First-principles data

According to r2SCAN meta-GGA, rhombohedral Gd₂NiRu₃ in R3̄m has a mean atomic volume of 17.2 Å³/atom.

At the r2SCAN meta-GGA level, tetragonal Ga₄MnTi in P4/mmm shows a mean atomic volume of 17.3 Å³/atom.